DFT results

At the PW91 level, HfZrAl6 (Cmcm) (remark: doubtful: it includes the strain energy of another functional's geometry) shows a ZrAl$_{3}$–HfAl$_{3}$ mixing energy (Fmmm endmembers as reference) of 0.116 meV/atom.